Simulation summary

SrNiTeO6 (P312), neutral interstitial H atom, 27-atom supercell; DFT (PBEsol); net spin moment of the cell 1 μB; largest spin moment on one atom 0.698 μB
TaNbO5 (C2), substitutional N on the O site (site 2 of 6), doped with 10% nitrogen; mBJ; net spin moment of the cell 1 μB; largest spin moment on one atom 0.594 μB
chalcopyrite cadmium silicon diarsenide, substitutional Ru on the Cd site, site fraction 1/10; r2SCAN meta-GGA; net spin moment of the cell 2 μB; largest spin moment on one atom 1.153 μB
W2CrS4Se2 (P3m1), neutral S vacancy (site 3 of 4), 36-atom cell; r2SCAN meta-GGA (remark: doubtful: the cells may be in different spin or electronic states, so their differences needn't come from the stated change); net spin moment of the cell 8 μB; largest spin moment on one atom 2.357 μB
La2Cu3MnGe4 (C222), substitutional In on the Ge site (site 1 of 3), site fraction 1/12; HISS (remark: doubtful); net spin moment of the cell 12.9 μB
Ti3SiO8 (Cm), neutral Ti interstitial, 36-atom cell; vdW-DF-cx; net spin moment of the cell 2 μB; largest spin moment on one atom 0.835 μB
Li4SeO5 (C2/c), V substituting for Se, 1 in 4; r2SCAN meta-GGA; net spin moment of the cell 1 μB; largest spin moment on one atom 0.482 μB
Ca3Mg2Cu2P4 (P-3m1), neutral vacancy on the P sublattice (7-fold site), 33-atom supercell; GAM; net spin moment of the cell 0.937 μB; largest spin moment on one atom 0.033 μB
dinickel orthosilicate spinel, substitutional Ca on the Ni site, site fraction 1/16; DFT (PBEsol); net spin moment of the cell 30 μB; largest spin moment on one atom 1.578 μB
Cs3GeF7 (P4/mbm), substitutional Ga on the Ge site, site fraction 1/4; r2SCAN+D3(BJ); net spin moment of the cell 0.995 μB; largest spin moment on one atom 0.212 μB
ScTaO4 (scandium orthotantalate) (Pmn2_1), substitutional P on the O site (site 2 of 4), site fraction 1/16; r2SCAN+D3(BJ)-ATM; net spin moment of the cell 1 μB; largest spin moment on one atom 0.499 μB
CaCdI4 (C2/m), substitutional Te on the I site (next to 1 Ca and 2 Cd), site fraction 1/24; rVV10; net spin moment of the cell 1 μB; largest spin moment on one atom 0.416 μB
alpha-rhombohedral elemental boron, Be substitutional (6-fold site), doped with 8.33% beryllium; r2SCAN meta-GGA; net spin moment of the cell 0.959 μB; largest spin moment on one atom 0.247 μB
NbTeBr3 (P2/c), neutral Nb antisite on the Te site, 40-atom supercell; r2SCAN+D3(BJ)-ATM; net spin moment of the cell 1 μB; largest spin moment on one atom 0.733 μB
scheelite-type strontium molybdate(VI), substitutional Sc on the Sr site, site fraction 1/4; PBEsol+SOC (remark: doubtful: the moment doesn't fit the electron count, so bands are partly filled on this k-mesh); net spin moment of the cell 0.882 μB; largest spin moment on one atom 0.329 μB; largest orbital moment on one atom, in size 0.005 μB
MgSc6SnN8 (P-42m), substitutional C on the N site (next to 1 Mg and 3 Sc), site fraction 1/16; r2SCAN meta-GGA; net spin moment of the cell 1 μB; largest spin moment on one atom 0.555 μB
monoclinic AlNbO4 (C2/m), In substituting for Nb, 1 in 6; DFT (PBEsol); net spin moment of the cell 2 μB; largest spin moment on one atom 0.768 μB
Ga2Al4P3As3 (Cm), substitutional Si on the P site (site 3 of 3), site fraction 1/6; HSE06 hybrid DFT (remark: doubtful); net spin moment of the cell 0.500 μB; largest spin moment on one atom 0.059 μB
KRhO2 (R-3m), substitutional N on the O site, doped with 25% nitrogen; DFT-LDA (remark: doubtful); net spin moment of the cell 0.265 μB; largest spin moment on one atom 0.134 μB
chalcopyrite copper indium selenide, substitutional Ni on the Cu site, doped with 10% nickel; DFT (PBEsol) (remark: doubtful); net spin moment of the cell 0.999 μB
ilmenite cadmium metastannate (R-3), substitutional C on the O site, site fraction 1/24; DFT (PBEsol); net spin moment of the cell 2 μB; largest spin moment on one atom 0.964 μB
CdGeTeO6 (P312), N substituting for O, 1 in 18; r2SCAN meta-GGA; net spin moment of the cell 1 μB; largest spin moment on one atom 0.738 μB
KAt (potassium astatide) (Fm-3m), neutral vacancy on the At sublattice, 32-atom supercell; DFT (PBEsol) (remark: doubtful: the moment doesn't fit the electron count, so bands are partly filled on this k-mesh); net spin moment of the cell 0.750 μB; largest spin moment on one atom 0.019 μB
chalcopyrite silver thioaluminate (I-42d), substitutional Fe on the Al site, doped with 10% iron; r2SCAN meta-GGA; net spin moment of the cell 5 μB; largest spin moment on one atom 3.685 μB